- orthorhombic Ag3 Au1 Pd4 Pt1 (Imm2): EAM (force field) ΔH_mix relative to PtPd4Ag4 (I4/mmm) and PtPd4Au4 (I4/mmm) -5.195 meV/atom